| compound | space group | theory | ΔHf [eV/atom] |
|---|---|---|---|
| rhombohedral C2 S2 Sn1 Ta2 V1 | R-3m | r2SCAN | -0.68 |
| monoclinic Cr1 Fe1 O8 P2 | C2/m | r2SCAN+U | -2.33 |
| tetragonal Li1 Mo1 O6 Ta1 | P-42₁m | HSE06 | -2.40 |
| monoclinic In3 O16 V4 Zn1 | P2/m | r2SCAN+U | -2.08 |
| orthorhombic Be1 Cd1 Se3 Zn1 | C222₁ | r2SCAN+rVV10 | -0.81 |
| triclinic Ge1 Hf3 Sc2 Se10 | P-1 | r2SCAN | -1.48 |
| Na2SrMg(PO4)2 | C2/c | r2SCAN | -2.81 |
| tetragonal Ca1 Ga1 Ge1 O6 Y1 | I4₁/a | r2SCAN+rVV10 | -2.86 |
| monoclinic Ca9 Cd1 O10 | C2/m | r2SCAN | -3.03 |
| trigonal I2 Mg2 S1 | P-3m1 | r2SCAN+rVV10 | -1.35 |
| orthorhombic Al6 W1 | Cmcm | r2SCAN | -0.03 |
| triclinic plutonyl(VI) sulfate | P-1 | r2SCAN+rVV10 | -2.13 |
| orthorhombic Cs2 I4 Sr1 | Pbam | r2SCAN | -1.87 |
| orthorhombic Ba2 N6 O6 Sr2 W3 Zr1 | Amm2 | r2SCAN+rVV10 | -2.12 |
| orthorhombic B2 Nb1 Re1 | Amm2 | r2SCAN | -0.51 |
| NiHfTiO5 | Pnma | r2SCAN+U | -2.93 |
| orthorhombic Al7 Be1 O48 Ta16 | Amm2 | r2SCAN | -3.05 |
| monoclinic gadolinium disilicate | C2/m | r2SCANh | -3.46 |
| orthorhombic As2 Ni4 Sc1 | Cmmm | r2SCAN | -0.42 |
| rhombohedral Br2 C1 Ti2 | R-3m | r2SCAN+rVV10 | -1.28 |
| Th3GeSi4 | Amm2 | r2SCAN | -0.66 |
| tetragonal Ba4 O4 Rb1 | P4/nmm | r2SCAN | -2.38 |
| monoclinic O13 Ti5 W1 | P2/m | r2SCAN | -3.06 |
| rhombohedral B2 Cl12 O6 U3 | R-3 | r2SCAN+rVV10 | -2.14 |
| BaSc2Zr3C5 | C2/m | r2SCAN | -0.60 |
| orthorhombic B6 Mo1 Ni20 Zn2 | Imm2 | r2SCAN | -0.23 |
| Hg2Co12Si16O41Cl8 | Cm | r2SCAN+U+rVV10 | -2.29 |
| triclinic Ge8 Pt7 Sc16 | P1 | r2SCAN | -1.08 |
| Dy4TeSe5 | Fdd2 | r2SCAN+rVV10 | -2.10 |
| monoclinic Ca4 H8 N2 | Cm | r2SCAN | -0.68 |
| rhombohedral Na2 Nb1 O6 Ta1 | R3 | r2SCAN | -2.80 |
| tetragonal Al2 I3 Li4 Sb1 Te2 | P-4m2 | r2SCAN+rVV10 | -0.98 |